| formula | symmetry | system | functional | remark | substitution energy [eV] |
|---|---|---|---|---|---|
| lanthanum sesquiselenide | P21/m | Se-site Te (4-fold site), 1-in-24 replacement | vdW-DF-cx | doubtful: it includes the strain energy of another functional's geometry | 0.91 |
| monoclinic barium bismuthate | C2/m | Bi-site Ti (site 2 of 2), 1-in-6 replacement | DFT-PBEsol | - | -5.85 |
| HfZr2TiSe8 | P3m1 | Te substituting for Se (site 7 of 8), 1 in 32 | r2SCAN+D3(BJ) | - | 0.95 |
| TiZr2C | P-6m2 | C-site P, 1-in-8 replacement | DFT-PBEsol | - | 0.17 |
| TaWN | P4/nmm | Zr substituting for Ta, 1 in 8 | DFT (LDA) | doubtful: it includes the strain energy of another functional's geometry | -1.25 |
| LaLiC2N4 | P21/m | Li-site Na, 1-in-4 replacement | hybrid DFT (HSE06) | doubtful: it includes the strain energy of another functional's geometry | 0.83 |
| Cs2As3 | Fmmm | As-site Si (site 2 of 2), 1-in-18 replacement | DFT (LDA) | doubtful: it includes the strain energy of another functional's geometry | 0.91 |
| SnGa4Pd3Ba2 | C222 | Ga-site Al (site 1 of 3), 1-in-12 replacement | DFT (r2SCAN) | - | -0.04 |